r2SCAN predicts that HfTa2Cu in P4/nmm, No. 129 has a ΔHf of -0.04 eV atom⁻¹. r2SCAN+rVV10 gives YRu3B2 in P6/mmm a density of 8.82 g/cm^3, a decomposition energy (negative if stable) of -1 meV/atom, a cohesion energy of 6.67 eV atom⁻¹ and a N(EF) of 0.59 per eV per atom. r2SCAN gives a (111) slab of PbGe3O8 in Cmmm, No. 65 a specific surface energy of 0.90 J/m^2. r2SCAN predicts that Tc2Os7C in P-6m2, No. 187 has a TD-DFT reflectivity R at λ = 58.4 nm of 41.8 %, a TD-DFT reflectivity R at λ = 30.4 nm of 1.16 %, an attenuation length at a wavelength of 58.4 nm from time-dependent DFT of 3.6 nm and an attenuation length at a wavelength of 30.4 nm from time-dependent DFT of 20.5 nm.